First-principles data

At the r²SCAN, for the best-conducting or the mean polarisation level, CaY3O2N2 in R-3m shows a photon energy at which transitions between bands give an ε2 of 1 for the best-conducting or the mean polarisation of 0.69 eV and an energy of the lowest plasmon for the best-conducting or the mean polarisation of 2.09 eV.
At the r²SCAN, for the best-conducting or the mean polarisation level, monoclinic NbWO$_{2}$Cl$_{4}$ in Cm shows a photon energy at which transitions between bands give an ε2 of 1 for the best-conducting or the mean polarisation of 3.32 eV and an energy of the lowest plasmon for the best-conducting or the mean polarisation of 1.97 eV.
According to r²SCAN, for the best-conducting or the mean polarisation, tetragonal SrLaC$_{4}$ in I4$_{1}$/amd has a photon energy at which transitions between bands give an ε2 of 1 for the best-conducting or the mean polarisation of 0.49 eV and an energy of the lowest plasmon for the best-conducting or the mean polarisation of 1.91 eV.
According to r²SCAN, for the best-conducting or the mean polarisation, SrAg6Al4Ge2O12 in Cm has a photon energy at which transitions between bands give an ε2 of 1 for the best-conducting or the mean polarisation of 3.25 eV and an energy of the lowest plasmon for the best-conducting or the mean polarisation of 2.13 eV.
According to r²SCAN, for the best-conducting or the mean polarisation, RuB in P-6m2 has a photon energy at which transitions between bands give an ε2 of 1 for the best-conducting or the mean polarisation of 0.68 eV.
According to r²SCAN+rVV10, for the best-conducting or the mean polarisation, hexagonal ScZrN$_{2}$ in P6$_{3}$/mmc has a photon energy at which transitions between bands give an ε2 of 1 for the best-conducting or the mean polarisation of 0.50 eV.
According to r²SCAN, for the best-conducting or the mean polarisation, cubic TmH$_{2}$ in Fm$\bar{3}$m has a photon energy at which transitions between bands give an ε2 of 1 for the best-conducting or the mean polarisation of 2.32 eV and an energy of the lowest plasmon for the best-conducting or the mean polarisation of 1.82 eV.
At the r²SCAN, for the best-conducting or the mean polarisation level, orthorhombic Ba$_{15}$O$_{14}$ in Fmmm shows a photon energy at which transitions between bands give an ε2 of 1 for the best-conducting or the mean polarisation of 4.79 eV and an energy of the lowest plasmon for the best-conducting or the mean polarisation of 1.27 eV.
At the r²SCAN, for the best-conducting or the mean polarisation level, monoclinic Ta$_{3}$SeS$_{8}$ in P2$_{1}$/m shows a photon energy at which transitions between bands give an ε2 of 1 for the best-conducting or the mean polarisation of 0.50 eV and an energy of the lowest plasmon for the best-conducting or the mean polarisation of 0.94 eV.
At the r²SCAN+D4, for the best-conducting or the mean polarisation level, trigonal Y$_{2}$NH$_{2}$ in P$\bar{3}$m1 shows a photon energy at which transitions between bands give an ε2 of 1 for the best-conducting or the mean polarisation of 0.96 eV.
According to r²SCAN+rVV10, for the best-conducting or the mean polarisation, rhombohedral Na$_{3}$Sc$_{3}$Zr$_{2}$O$_{6}$N$_{2}$ in R$\bar{3}$m has a photon energy at which transitions between bands give an ε2 of 1 for the best-conducting or the mean polarisation of 2.38 eV and an energy of the lowest plasmon for the best-conducting or the mean polarisation of 1.86 eV.
At the r²SCAN, for the best-conducting or the mean polarisation level, rhombohedral Sb$_{2}$O$_{3}$F$_{3}$ in R32 shows a photon energy at which transitions between bands give an ε2 of 1 for the best-conducting or the mean polarisation of 3.90 eV and an energy of the lowest plasmon for the best-conducting or the mean polarisation of 2.14 eV.